Computed values

K₆Si₂O₇ (space group P2₁/c, no. 14), point defect Cl_O (site 3 of 4), 1 in 14 by PBE+D3 (remark: doubtful: it includes the strain energy of another functional's geometry) => energy of substitution 3.63 eV